DFT results

According to PBEsol ΔSCF on r²SCAN+rVV10 geometries, a surface Ru atom (bonded to 6 Al and 4 Ru, and to Cl of the adsorbate; 0.1 Å above the adsorbate-free surface's top heavy atom; one of 2 alike) beside intact adsorbed SiMe2Cl2 on bare (110) face of RuAl (surface concentration Γ = 1.00 nm⁻²) (remark: its lab check passed, but had no case like this; at best metastable, as a reacted form is lower) has a Ru 3d5/2 chemical shift referenced to the substrate's own Ru 3d5/2 line of 0.01 eV.